Calculated properties

AlMe2(OiPr) adsorbed on hydroxylated β-Ga2O3(010), with 5.8 terminal OH and 5.8 bridging OH per nm², molecularly adsorbed at 0.73 per nm² by rev-vdW-DF2//r2SCAN+rVV10 (remark: not checked against measurements; counts from the monomer, though the vapour can be largely dimers; a bond of the surface opens) => adsorption energy (negative if bound) -1.85 eV
the product complex of the gas-phase ligand exchange Ir(acac)(cod) + AlCl3 → Ir(cod)Cl + Al(acac)Cl2, singlet; acac: acetylacetonate, cod: 1,5-cyclooctadiene by ωB97X-D3(BJ) => Al-O distance (bond that the reaction forms) 1.85 Å, Al-O Mayer bond order (bond that the reaction forms) 1.47
hydroxylated α-quartz SiO₂(10-10) with 7.6 vicinal silanols nm⁻², etch step (*O)3Si(OH) + HF(g) + NH3(g) → (*O)3SiF + H2O(g) + NH3(g) (HF replacing OH, with NH3 as the proton's relay), lateral cell size: 1.31 nm² by HSE06-D3(BJ)//r2SCAN+rVV10 with a CCSD(T) cluster correction (remark: not checked against measurements; a proton is already shared or passed in the adsorbed state) => co-adsorption energy of both molecules before reaction (negative if bound) -1.53 eV
Ru(Me-amd)2(CO)2 adsorbed on Ru(10-15) precovered with 5.9 Si per nm², 1.69 nm² cell, Me-amd: N,N'-dimethylacetamidinate by RPBE//rev-vdW-DF2 (remark: the same calculation in rev-vdW-DF2 missed its lab check on clean surfaces; an adsorbed state may be short-lived) => adsorption energy (negative if bound) 0.29 eV
AlH(CH₃)₂I* → Al(CH₃)₂I* + H* step on the (101) face of Al/Cu-terminated θ-CuAl₂ by rev-vdW-DF2 (remark: this method missed its lab check; a bond is so stretched that an adsorbate may be little more than its pieces; the barrier may be far too high, as the path may not begin at the reactant's lowest pose; the path may not begin at the reactant's pose; no saddle was found on the path) => energy of the proposed path's top above the adsorbed reactant 0.34 eV
Si0.5Ge0.5(100)-(2×1), with one Cl on each dimer atom, etch step (*Ge)GeCl3 + HCl(g) → *GeH + GeCl4(g) (HCl breaking the last Ge-Ge back bond; once the site has reacted with 2 Cl2), at the Ge that starts bonded to Cl at 2.17, Cl at 2.17, Cl at 2.18 and Ge at 2.57 Å, whose 2.57 Å bond breaks, 1.22 nm² cell by r2SCAN+rVV10 (remark: includes the strain of a crowded layer; may include the relief of strain in an etched pit; one random arrangement of the alloy) => length of the new Ge-H bond in the product 1.52 Å
Si-H bond of Si(SiH₃)F₂-H, a model cluster for silicon, oxidized by aqueous peroxyacetic acid in the presence of HF, 3 additional explicit water molecules, 1 M preassociated etchant, stepwise oxidation by ωB97M-V/SMD//B3LYP-D4 (remark: this method missed its lab check) => Gibbs energy barrier at 25 °C (largest rise from the reactants or any minimum reached first) 77.7 kJ/mol, log10 of the Eyring rate per bond in s⁻¹ (25 °C, 1 mol/L of preassociated etchant) -0.8
adsorbed Mn monomer on clean NiSi(010) (Miller indices referred to the Pnma cell with shortest edge b) by rev-vdW-DF2 (remark: the same calculation in r2SCAN+rVV10 missed its lab check on metal adatoms; the thin slab distorts; the surface is metastable, as it has a lower form) => adsorption energy from the free atom (negative if bound) -3.859 eV
hydroxylated monoclinic HfO₂(001), with 7.6 bridging OH per nm², reaction O-H* + O-SiH2(NEt2)* → (O)2SiH2* + HNEt2 (later ligand exchange; following O-H* + SiH2(NEt2)2 → O-SiH2(NEt2)* + HNEt2; the grafted Si is bonded to one O of the surface), computational cell spanning 1.06 nm^2 by rev-vdW-DF2//r2SCAN+rVV10 (remark: r2SCAN+rVV10 missed its lab check on barriers) => activation barrier 0.76 eV, reverse barrier (from the adsorbed products) 1.36 eV
amorphous multicomponent oxide with In, Ga and Zn cations in a mole ratio of 2:1:3, O atom (bonded to 1 In and 3 Zn; 2.24 Å from the defect) at an O vacancy holding one H (charge -1; as H on metal; the missing O was bonded to 3 In and 1 Zn; nearest metals In at 2.0 Å, Zn at 2.4 Å, In at 2.4 Å, In at 2.5 Å and Zn at 2.9 Å) by HSE06 on r2SCAN geometries (remark: such values missed their lab check; a learned potential made the glass; metals trap two of the electrons, and in HSE06 such forms are almost never as stable as charge +1; includes a lasting rearrangement of the glass) => quadrupole coupling C_Q of ¹⁷O 2.98 MHz
crystalline InAlP₂ (P-4m2) with 6.8×10²⁰ cm⁻³ of Zn impurities at 6.25% Al-site occupancy, atomically ordered alloy, neutral dopants on a regular lattice, r2SCAN cell of the dopant-free crystal, SOC off by HSE06 on r2SCAN geometries (remark: not checked against measurements) => number of free holes per dopant 1, computed band gap of the undoped host 2.266 eV
amorphous gallium-zinc oxide (1:2 Ga:Zn), Zn atom (bonded to 4 O at 1.90 to 2.00 Å), quenched structure 3, no defects by LAK on r2SCAN geometries (remark: such values missed their lab check; a learned potential made the glass) => quadrupole coupling C_Q of ⁶⁷Zn 18.7 MHz
F/NH-terminated β-Si₃N₄(0001) (6.0 F/nm², 6.0 NH/nm²), ligand transfer F* + AlCl(CH3)2 → Cl* + AlF(CH3)2, which hands Cl to a top Si atom (originally bonded to 3 N and 1 F), in-plane supercell area: 1.50 nm2 by r2SCAN+rVV10 (remark: not checked against measurements) => adsorption energy before reaction (negative if bound) -0.90 eV, reaction energy (from the separated reactants to the separated products) 0.44 eV
single F adatom on the Pt(111) surface by PBEsol (remark: the same calculation in r2SCAN+rVV10 missed its lab check on barriers) => hopping diffusion barrier in the easiest direction 0.195 eV
IrO2 in P42/mnm, dissolved Rh, rich limits set by the pure elements or spontaneous vacancies, ignoring other compounds by RPBE on r2SCAN geometries (remark: the same calculation in r2SCAN missed its lab check) => equilibrium activation energy of diffusion by Ir vacancies, from its most stable site (Ir-rich) 6.10 eV, equilibrium activation energy of diffusion by Ir vacancies, from its most stable site (O-rich) 4.28 eV
RuO₄* dissociation into RuO₃* and O* on Al-terminated RuAl(100) with 16.7 preadsorbed H atoms per nm², periodic surface cell of 1.07 square nanometres by harmonic transition-state theory on optB88-vdW//rev-vdW-DF2 (remark: the same calculation in rev-vdW-DF2 missed its lab check on clean surfaces' barriers; the saddle has no imaginary mode on a rigid slab; the surface itself rearranges; the layer rearranges into a higher form than its reference, and a lower one may exist; may be too fast, as any rise to the separated fragments isn't counted) => log10 of the reaction probability per collision from the gas (300 °C, if the layer doesn't block it) 0.0
SiH₄ on Ru/Si-terminated CsCl-type RuSi(110) precovered with 14.4 F atoms per square nanometre, periodic surface cell of 0.97 square nanometres by optB88-vdW//rev-vdW-DF2 (remark: the same calculation in rev-vdW-DF2 missed its lab check on clean surfaces; the surface itself rearranges; an adsorbed state may be short-lived; only a state on top of the layer, and a chemisorbed one may have been missed; it may split as it lands; the layer has a lower arrangement that the search missed; may include a further rebuilding of the surface; the layer is metastable) => adsorption energy (negative if bound) -0.24 eV
diamond cubic elemental silicon in Fd-3m, defect pair of an interstitial cobalt atom and a carbon substitutional, lowest-energy configuration for each charge state by DD-r2SCAN (remark: the pair may not be bound) => lowest principal value of the elastic dipole (positive if it expands the crystal) (charge +1, Fermi level at the valence band top) -12.6 eV, middle principal value of the elastic dipole (positive if it expands the crystal) (charge +1, Fermi level at the valence band top) -12.4 eV, highest principal value of the elastic dipole (positive if it expands the crystal) (charge +1, Fermi level at the valence band top) -11.5 eV
Sn-substituted Pca2₁ ZrO₂, 6.25% of cation sites, (001) thin film, in-plane biaxial strain +2%, one Zr₃₀Sn₂O₆₄ quasirandom supercell, homogeneous ferroelectric switching along the Pbcm path in which O²⁻ penetrates the cation planes by LDA (remark: not checked against measurements) => switching barrier 130.5 meV per formula unit, energy of the reversed state relative to the start, with the dopants left in place 0.3 meV per formula unit, spontaneous polarization (half the charge switched along c) 70.8 μC/cm²
amorphous In-Zn oxide (In:Zn = 1:1), O atom (bonded to 3 In; 2.80 Å from the defect) at interstitial H (charge -1; as H on metal; nearest metals Zn at 1.7 Å, In at 1.9 Å, Zn at 2.9 Å, Zn at 3.3 Å and Zn at 3.4 Å) by HSE06 on r2SCAN geometries (remark: such values missed their lab check; a learned potential made the glass; usually not the lowest form at this charge; includes a lasting rearrangement of the glass) => quadrupole coupling C_Q of ¹⁷O 5.81 MHz
amorphous indium-zinc oxide (2:1 In:Zn), O atom (neighbours In at 2.03 Å (which has 4 O), In at 2.05 Å (4 O), In at 2.17 Å (6 O); 2.59 Å from the defect) at an O vacancy (charge +2; the missing O was bonded to 4 In; nearest metals In at 2.4 Å, In at 2.5 Å, In at 2.5 Å, In at 2.7 Å and Zn at 3.5 Å), 1 eV broadening, energies calibrated against the measured ZnO peak by LAK with a full core hole on r2SCAN geometries (remark: such values missed their lab check; a learned potential made the glass) => onset of the O K-edge absorption (where the cross-section reaches 0.25 Mb) 530.86 eV, centroid of the O K-edge absorption (over 528 to 548 eV) 538.22 eV, peak energy of the O K-edge absorption (1st of 4 peaks) 532.5 eV, peak energy of the O K-edge absorption (2nd of 4 peaks) 535.3 eV, peak energy of the O K-edge absorption (3rd of 4 peaks) 539.6 eV, peak energy of the O K-edge absorption (4th of 4 peaks) 546.3 eV
amorphous indium-gallium oxide (1:1 In:Ga), O atom (of a hydroxyl; neighbours Ga at 1.83 Å (which has 4 O), In at 2.16 Å (6 O), In at 2.26 Å (7 O); H at 1.110 Å; 1.11 Å from the defect) at interstitial H (charge +1; as a hydroxyl; nearest metals Ga at 2.4 Å, Ga at 2.5 Å, In at 2.6 Å, In at 2.6 Å and In at 2.7 Å) by r2SCAN (remark: not checked against measurements; a learned potential made the glass; without the cell's charged background, about 0.2 eV higher per unit of positive charge; with the core hole its sign may differ) => initial-state O 1s binding-energy shift (relative to its element's mean in the defect-free film) 0.41 eV, initial-state O 1s binding-energy shift (relative to the same atom without the defect) 0.46 eV
zinc-blende GaAs in F-43m, N on As's site next to a vacancy of As, net spin 0 μB at charge +3 and 1 μB at charge +2 by r2SCAN (remark: one charge is never the lowest (negative U); one charge would lose its carrier to a band; this method missed its lab check) => transition level above valence band (+3/+2) -0.01 eV, transition level below conduction band (+3/+2) 0.96 eV
TaSi₂(10-12) surface reaction SiH₃Cl* → SiH₂Cl* + H* (Si-terminated slab, 11.8 at./nm² of preadsorbed Si), periodic surface cell of 1.53 square nanometres by rev-vdW-DF2 (remark: this method missed its lab check on clean surfaces' barriers; it binds differently on the clean surface) => energy of the transition state less that on the clean surface, both relative to the gas 1.03 eV
diamond(111), with one H on each top C atom, after adsorbing 18.3 O per nm², in-plane supercell area: 0.88 nm2 by HSE06//r2SCAN+rVV10 (remark: r2SCAN+rVV10 missed its lab check on level shifts) => shift of the vacuum level from the unmodified surface (against the potential deep in the slab) 2.13 eV
(0001) facet of LaF₃, ligand transfer F* + SiHCl3 → Cl* + SiHFCl2, which hands Cl to a top La atom (originally bonded to 9 F), in-plane supercell area: 1.33 nm2 by HSE06-D3(BJ)//r2SCAN+rVV10 (remark: r2SCAN+rVV10 missed its lab check on barriers; a higher saddle may lie on the way; a more strongly bound state lies off this path; other bonds change too) => overall barrier (largest rise from any state to a later one, desorption included) 0.55 eV
3C-SiC in F-43m, Pt on Si's site, 3C polytype, charge +1, spin 1/2, about C1 symmetry, nucleus: Si with 4 C at 1.86 to 1.88 Å, 3.12 Å from the atom with the most spin by HSE06 (remark: the isotropic part lacks core polarization) => isotropic ²⁹Si hyperfine coupling a 12.9 MHz, axial ²⁹Si hyperfine coupling b (A∥ = a + 2b) 0.40 MHz
clean Rh(111), band of the bend of CH bonded to two C and Rh (mixed with the C-C stretch of CH bonded to two C and Rh; the highest in wavenumber of 6 such; 2 modes per cell) at the reacting site after the step RuCp2 → Ru(C5H5)* + C5H5*, slab model with a cell area of 1.0 nm² by r2SCAN+rVV10 (remark: the product may have lower forms) => share of the named motion in the band 62 %
bare AlN(10-10), surface Al atom (bonded to 3 N, and to F of the adsorbate; 0.1 Å above the adsorbate-free surface's top heavy atom; one of 2 alike) beside intact adsorbed BF3, coverage 1.08 per nm² by r2SCAN ΔSCF on r2SCAN+rVV10 geometries (remark: its lab check passed, but had no case like this; its calibration, in a metal, may not carry over; at best metastable, as a reacted form is lower; a bond of the surface opens) => core-level Al 2p3/2 binding energy (from the vacuum level of the adsorbate-free surface, calibrated to one measured line) 78.25 eV
hydroxylated monoclinic ZrO₂(-111) surface (4.5 bridging OH/nm²), O atom (bonded to C and Hf; accepting an H bond from O; one of 2 alike) of intact adsorbed Hf(OMe)4, surface coverage 0.75 nm⁻² by r2SCAN on r2SCAN+rVV10 geometries (remark: a bond of the surface opens) => Bader charge of O (ground state) -1.22 e, Bader charge of O (with the core hole, counting its charge) -0.71 e, adsorbate's gain of Bader electrons with the core hole (which overstates the charge transfer) 0.18, range of the initial-state O 1s shifts over the like atoms (highest less lowest) 0.21 eV
amorphous multicomponent oxide with In, Ga and Zn cations in a mole ratio of 1:4:1, O atom (bonded to 3 Ga; 3.12 Å from the defect) at an O vacancy holding two H (charge 0; as two H on metals; the missing O was bonded to 1 In, 1 Ga and 1 Zn; nearest metals Zn at 2.1 Å, Ga at 2.2 Å, In at 2.6 Å, Ga at 2.8 Å and Zn at 3.1 Å) by r2SCAN (remark: not checked against measurements; a learned potential made the glass; with the core hole its sign may differ) => initial-state O 1s binding-energy shift (relative to its element's mean in the defect-free film) 0.40 eV, initial-state O 1s binding-energy shift (relative to the same atom without the defect) 0.33 eV
a Ge dangling bond (backed by two Si and one Ge) near the interface of SiO2 on relaxed Si0.75Ge0.25(001), 1.4 Å into the Si0.75Ge0.25 from interface 1, total charge 0, reaction: Ge• + H2O → Ge-OH + H by r2SCAN+rVV10 (remark: one path at one site in one model; the released atom ends up bonded, not free; the products have a lower arrangement; not checked against measurements) => reaction energy (final less initial state) 0.80 eV